Calculated properties

DFT (r2SCAN) run on BiSSc2 [No. 166] finished: volume = 21.9 Å³/atom
SevenNet-l3i5 (machine-learned potential) run on La2LuSn2 [Immm] (remark: without LO-TO splitting) finished: top optical phonon = 135 cm-1